H2PO4⁻-mediated Si–O bond scission in the SiO2 model cluster Si(OH)3-OSiH3 in water (extra explicit waters: 3, etchant: 1 M, mechanism: associative) was studied in ωB97M-V/SMD//B3LYP-D4 (remark: this method missed its lab check), where its gas-phase electronic term ΔE‡_gas of the Gibbs energy of activation at 25 °C equals -106.6 kJ/mol, its solvation contribution to the Gibbs free energy of activation (implicit solvent, 25 °C) equals 105.5 kJ/mol, its ΔZPE‡ at 25 °C equals 3.3 kJ/mol, its thermal enthalpy term in the activation free energy at 25 °C equals -3.8 kJ/mol and its ΔG‡ − ΔH‡ at 25 °C (entropic term, −TΔS‡) equals 63.3 kJ/mol.

Within ωB97M-V/SMD//B3LYP-D4, the hydrolytic cleavage in water of the germanium–hydrogen bond of germanium modeled as a GeH(GeH3)(OH)–H cluster (extra explicit H2O: 3, medium: pure water, mechanism: direct with no adduct) (remark: this method missed its lab check; ωB97M-V's barriers for Ge and SiGe are far above those from measured etch rates) is found to have a gas-phase electronic term ΔE‡_gas of the Gibbs energy of activation at 25 °C of 149.3 kJ/mol, a solvation contribution to the Gibbs free energy of activation (implicit solvent, 25 °C) of -21.6 kJ/mol, a ΔZPE‡ at 25 °C of -8.1 kJ/mol, a thermal enthalpy term in the activation free energy at 25 °C of -1.2 kJ/mol and a ΔG‡ − ΔH‡ at 25 °C (entropic term, −TΔS‡) of 44.9 kJ/mol.